Simulation summary

Co4GaSn3 [Pmmm] was studied in r2SCAN meta-GGA, where its formation energy from the elements equals 0.2 eV/atom.

CuIn3P2S2 [P-4m2] was studied in DFT (PBEsol), where its formation energy from the elements equals -0.3 eV/atom.

ordered Cs0.5Na0.5MgP [P4mm] was studied in PET-OMat-S (machine-learned potential), where its formation energy from the elements equals -0.6 eV/atom.

Pd5Hf [Cmmm] was studied in r²SCAN+rVV10, where its formation energy from the elements equals -0.7 eV/atom.

Within SCAN+rVV10, Ag2B [P-3m1] is found to have a formation energy from the elements of 0.3 eV/atom.

TiTaMoAl [F-43m] was studied in HSE06 hybrid DFT, where its formation energy from the elements equals -0.3 eV/atom.

Within HSE06 hybrid DFT, ordered In0.6Al0.4As0.2Sb0.8 [R3m] is found to have a formation energy from the elements of -0.3 eV/atom.

KScS2 [P-3m1] was studied in HSE06 hybrid DFT, where its formation energy from the elements equals -1.9 eV/atom.